DFT results

ScSF (P42/mmc, tetragonal) by r²SCAN → mean atomic volume 18.0 Å^3/atom
BaThZr5Pb (Cmcm, orthorhombic) by GGA-PBEsol → net magnetization 0.00 Bohr magnetons per atom
B4As3P (Pmn21, orthorhombic) by r2SCAN+rVV10 → ΔHf -0.20 eV atom⁻¹
MoTeSe (P321, trigonal), scheme: MBD-FI, parts: layers by HSE06+TS → exfoliation energy from HSE06 with the Tkatchenko–Scheffler correction 27.6 meV/Å²